{"compound": "hydrogen-covered silicon (001) 2×1 surface", "system": "reaction GeH4(g) + H* → GeH3* + H2(g) (exchange with a surface group; the molecule's Ge atom gives one of its own H atoms to the leaving group, and takes the surface's) at a surface Ge atom next to Ge, 2.36 nm² cell", "method": "transition-state theory on ωB97M-V//r2SCAN+rVV10 with a CCSD(T) cluster correction", "remark": "not checked against measurements; a lower path may exist", "log10 of the reaction rate per free site in s⁻¹ from the gas at 1 Torr and 400 °C": -9.9, "log10 of the reaction rate per free site in s⁻¹ from the gas at 1 Torr and 600 °C": -6.4, "log10 of the reaction rate per free site in s⁻¹ from the gas at 1 Torr and 800 °C": -4.1, "log10 of the reaction rate per free site in s⁻¹ from the gas at 1 Torr and 1000 °C": -2.6, "log₁₀ of the first-order rate constant for reaction from the adsorbed state, in s⁻¹, at 400 °C": -2.5}
{"compound": "bilayer-stepped 4H-SiC(0001), otherwise H-saturated", "system": "reaction H2O(g) → OH* + H* (dissociative adsorption; OH goes to the Si atom and H to the C atom) at an atom of a step's edge and a top atom bonded to it (bare C and bare Si), 2.62 nm² cell", "method": "transition-state theory on RPBE//r2SCAN+rVV10", "remark": "r2SCAN+rVV10 missed its lab check on barriers", "log10 of the reaction rate per free site in s⁻¹ from the gas at 1 Torr and 1600 °C": 3.4, "log₁₀ of the first-order rate constant for reaction from the adsorbed state, in s⁻¹, at 1100 °C": 12.1, "log₁₀ of the first-order rate constant for reaction from the adsorbed state, in s⁻¹, at 1350 °C": 12.2, "log₁₀ of the first-order rate constant for reaction from the adsorbed state, in s⁻¹, at 1600 °C": 12.3}
{"compound": "single-silanol-terminated (101) surface of α-cristobalite SiO2 with a hydroxyl density of 4.9 nm⁻²", "system": "etch step (*O)3Si(OCH3) + HCl(g) → (*O)2SiCl(OCH3) + *OH (HCl breaking the Si-O back bond), 1.63 nm² cell", "method": "transition-state theory on RPBE//r2SCAN+rVV10", "remark": "r2SCAN+rVV10 missed its lab check on barriers", "log10 of the reaction rate per free site in s⁻¹ from the gas phase at 1 Torr and 25 °C": -26.3, "log10 of the reaction rate per free site in s⁻¹ from the gas phase at 1 Torr and 250 °C": -14.0, "log10 of the reaction rate per free site in s⁻¹ from the gas phase at 1 Torr and 600 °C": -7.4}
{"compound": "adsorbate-free Si(001)-(2×1)", "system": "reaction Si3H8(g) → Si3H7* + H* (dissociative adsorption) at the two atoms of one dimer (bare Si and bare Si), 2.36 nm² cell", "method": "transition-state theory on rev-vdW-DF2//r2SCAN+rVV10", "remark": "r2SCAN+rVV10 missed its lab check on barriers; a lower path may exist", "log10 of the reaction rate per free site in s⁻¹ from the gas at 1 Torr and 400 °C": 3.0, "log10 of the reaction rate per free site in s⁻¹ from the gas at 1 Torr and 600 °C": 2.3, "log10 of the reaction rate per free site in s⁻¹ from the gas at 1 Torr and 800 °C": 1.9, "log10 of the reaction rate per free site in s⁻¹ from the gas at 1 Torr and 1000 °C": 1.6, "log₁₀ of the first-order rate constant for reaction from the adsorbed state, in s⁻¹, at 400 °C": 9.5, "log₁₀ of the first-order rate constant for reaction from the adsorbed state, in s⁻¹, at 600 °C": 10.0}
{"compound": "otherwise H-passivated Ge(001)-2×1 surface", "system": "reaction SiH3CH3(g) → SiH2CH3* + H* (dissociative adsorption) at the two atoms of one dimer (bare Ge and bare Ge), 2.56 nm² cell", "method": "transition-state theory on r2SCAN+rVV10", "remark": "this method missed its lab check on barriers", "log10 of the reaction rate per free site in s⁻¹ from the gas at 1 Torr and 300 °C": 0.3, "log10 of the reaction rate per free site in s⁻¹ from the gas at 1 Torr and 400 °C": 0.5, "log10 of the reaction rate per free site in s⁻¹ from the gas at 1 Torr and 500 °C": 0.8, "log₁₀ of the first-order rate constant for reaction from the adsorbed state, in s⁻¹, at 300 °C": 7.1, "log₁₀ of the first-order rate constant for reaction from the adsorbed state, in s⁻¹, at 400 °C": 7.9, "log₁₀ of the first-order rate constant for reaction from the adsorbed state, in s⁻¹, at 500 °C": 8.5}
{"compound": "NH2/NH-terminated β-Si3N4(0001) (6.0 NH2/nm², 6.0 NH/nm²)", "system": "etch step (*N)2(*NH)Si(CH3) + HF(g) → (*N)2SiF(CH3)···*NH2 (HF adding across the Si-N back bond (to *NH)), 1.50 nm² cell", "method": "transition-state theory on rev-vdW-DF2//r2SCAN+rVV10", "remark": "r2SCAN+rVV10 missed its lab check on barriers; a higher saddle may lie on the way", "log10 of the reaction rate per free site in s⁻¹ from the gas phase at 1 Torr and 250 °C": -4.6, "log10 of the reaction rate per free site in s⁻¹ from the gas phase at 1 Torr and 600 °C": -1.8, "base-10 logarithm of the first-order rate constant in s⁻¹ for reaction of the adsorbed reactant at 25 °C": -11.9, "base-10 logarithm of the first-order rate constant in s⁻¹ for reaction of the adsorbed reactant at 250 °C": -1.5, "base-10 logarithm of the first-order rate constant in s⁻¹ for reaction of the adsorbed reactant at 600 °C": 4.1}
{"compound": "otherwise clean GaAs(110) surface", "system": "reaction AsH3(g) + CH3* → AsH2* + CH4(g) (exchange with a surface group; the molecule's H atom bonds to the surface group's C atom, and the rest of the molecule stays on the surface) at a surface Ga atom, a neighbouring As bears H, 1.35 nm² cell", "method": "transition-state theory on HSE06-D3(BJ)//r2SCAN+rVV10", "remark": "not checked against measurements; the barrier may be largely the molecule's release from another site", "log10 of the reaction rate per free site in s⁻¹ from the gas at 1 Torr and 400 °C": -5.2, "log10 of the reaction rate per free site in s⁻¹ from the gas at 1 Torr and 550 °C": -3.9, "log10 of the reaction rate per free site in s⁻¹ from the gas at 1 Torr and 700 °C": -2.9, "log₁₀ of the first-order rate constant for reaction from the adsorbed state, in s⁻¹, at 400 °C": -1.4, "log₁₀ of the first-order rate constant for reaction from the adsorbed state, in s⁻¹, at 550 °C": 1.0, "log₁₀ of the first-order rate constant for reaction from the adsorbed state, in s⁻¹, at 700 °C": 2.7}
{"compound": "fluorine-terminated m-HfO2(-111) with a F surface density of 18.3 nm⁻²", "system": "ligand transfer F* + HI → I* + HF, which hands I to a top Hf atom (originally bonded to 5 F and 3 O), 1.31 nm² cell", "method": "transition-state theory on ωB97M-V//r2SCAN+rVV10", "remark": "r2SCAN+rVV10 missed its lab check on barriers; a lower path may exist; the starting site has a lower form; the surface is metastable, as it has a lower form", "log10 of the reaction rate per free site (s⁻¹) from the gas at 1 Torr and 150 °C": -5.7, "log10 of the reaction rate per free site (s⁻¹) from the gas at 1 Torr and 250 °C": -4.1, "log10 of the reaction rate per free site (s⁻¹) from the gas at 1 Torr and 350 °C": -3.0, "log10 of the first-order rate constant in s⁻¹ for reaction of the adsorbed reactant at 150 °C": -0.2, "log10 of the first-order rate constant in s⁻¹ for reaction of the adsorbed reactant at 250 °C": 2.2, "log10 of the first-order rate constant in s⁻¹ for reaction of the adsorbed reactant at 350 °C": 3.8}